Simulation summary

formula & theory & remark & grain boundary energy [J/m²] \\
\hline
the (31-44) twin boundary in hcp Ti & DFT (PBEsol) & the same calculation in r2SCAN missed its lab check; may depend on the cell's size & 0.762 \\
(44-83) twin boundary of WC-structured TaN & RPBE & not checked against measurements; a lower structure may exist & 2.528 \\